Si-Cl cleavage by OH⁻(aq) in SiH3-Cl, 3 more waters included explicitly, 1 mol dm⁻³ etchant, proceeds directly with no adduct by PBE0-D3(BJ)/SMD//B3LYP-D4 (remark: this method missed its lab check; rough, as its top isn't a saddle) → effective activation Gibbs energy at 25 °C (maximum rise above the lowest preceding minimum, reactants included) 32.6 kJ mol⁻¹, base-10 logarithm of the per-bond Eyring rate in s⁻¹ at 25 °C and an etchant concentration of 1 mol L⁻¹ 7.1
GaInO4Zn in R3m, no. 160, substitutional yttrium impurity at the indium site, ordered host, defect in charge state 0 by GGA-PBEsol (remark: its small supercell probably lowers the symmetry) → d(Y–O) for the 3 closest O atoms 2.24 Å, harmonic yttrium–oxygen stretch constant for the 3 closest oxygen atoms 4.5 eV/Å², 4th to 6th shortest Y–O interatomic distance 2.29 Å, Y–O stretching force constant for the 4th to 6th nearest O atoms 3.0 eV/Å²
interstitial H in non-crystalline In-Ga oxide of metal ratio In:Ga = 3:1, -1 charge state, OH with O bonded to In×2 (2.21/2.22 Å), d(H···O) = 1.79 Å to the next O by r²SCAN (remark: a learned potential made the glass; this method's wavenumbers just missed their lab check) → harmonic vibrational frequency of the O-H stretch 3322 cm-1, O–H bond distance 0.987 Å, H Bader charge 0.61 e
(CH3)3CNH2 adsorbed on N-terminated ε-TaN(10-11) by RPBE//rev-vdW-DF2 (remark: the same calculation in rev-vdW-DF2 missed its lab check) → ΔE_ads (negative for stable adsorption) -1.05 eV, formation energy taking CH4(g), NH3(g) and H2(g) as reference states 2.28 eV
the gas-phase dissociation ZrF4(AsH3) → ZrF3(AsH3) + F by r2SCAN-D4//ωB97X-D3(BJ) (remark: not checked against measurements) → bond dissociation energy at 0 K 6.69 eV
Si(100)-(2×1) slab fully H-capped at the dimers, one H per dimer atom, etch step (*Si)2(*SiH)SiF + HF(g) + NH3(g) → (*Si)(*SiH)SiF2 + *SiH + NH3(g) (HF breaking the Si-Si back bond, with NH3 as the proton's relay), cell area 1.18 nm² by HSE06-D3(BJ)//r2SCAN+rVV10 (remark: r2SCAN+rVV10 missed its lab check on barriers) → activation barrier relative to the adsorbed state 0.95 eV, ETS − E_separated reactants 0.02 eV, Ea,rev (from the adsorbed products) 0.94 eV
Ce-doped monoclinic HfO2 (P21/c) with 6.25% of cation sites substituted, in-plane lattice fixed to the polar phase's (001) plane at +2% biaxial strain, most stable orientation of this phase, one Hf30Ce2O64 special quasirandom structure by r²SCAN (remark: not checked against measurements) → one third of the trace of the static dielectric tensor at fixed strain 18.6, low-frequency clamped dielectric constant normal to the film, long and twofold axes in-plane 21.1, average high-frequency dielectric constant ε∞ 4.66, lowest principal clamped static permittivity ε^S 15.8, intermediate principal static κ at fixed strain 18.9, highest principal static relative permittivity at constant strain 21.2
elementary step HCHO* → HCO* + H* on the Si-terminated (011) surface of PtSi (axes b < a < c) by r2SCAN+rVV10//rev-vdW-DF2 (remark: the same calculation in rev-vdW-DF2 missed its lab check) → intrinsic activation energy of the surface step, from the adsorbed reactant 1.48 eV, ETS − E(gas-phase reactant) -0.87 eV
α-cristobalite SiO2(101) with 4.9 single silanols per nm², band of the O-H stretch of OH bonded to Si (2 modes per cell) at the reacting site before the step O-H* + Mo(NtBu)2(NMe2)2 → O-Mo(NtBu)2(NMe2)* + HNMe2, 1.6 nm² cell by GGA-PBEsol (remark: not checked against measurements; rough, from few k-points) → in-plane infrared intensity Ix + Iy per cell 790 km/mol
bare W(110), reaction [C5H7O2]* + HfCl4 → Cl* + [C5H7O2]HfCl3* at a full inhibitor layer of acetylacetone (enol) (bound by Hacac → C5H7O2* + ½ H2; 2.7 per nm²), 1.48 nm² cell, gas at 10 Pa by transition-state theory on optB88-vdW//r2SCAN+rVV10 (remark: not checked against measurements; a higher saddle may lie on the way; an unconfirmed saddle; with estimated vibrations) → log10(k/s⁻¹) from the adsorbed state at 250 °C 1.7
the gas-phase dissociative ionization e⁻ + HfF(OH)3 → HfF(OH)2 + OH⁺ + 2 e⁻ by ωB97M-V//ωB97X-D3(BJ) (remark: not checked against measurements) → thermochemical threshold at 0 K 18.69 eV
the reaction OH* → H* + O* on Si-terminated hexagonal MoSi2(10-11) by harmonic transition-state theory on optB88-vdW//rev-vdW-DF2 (remark: the same calculation in rev-vdW-DF2 missed its lab check on barriers) → 200 °C forward rate constant, log10(k/s⁻¹) 5.4, 300 °C forward rate constant, log10(k/s⁻¹) 6.8, 400 °C forward rate constant, log10(k/s⁻¹) 7.7, log10 kb (s⁻¹ per site, unit coverages) at 300 °C 3.3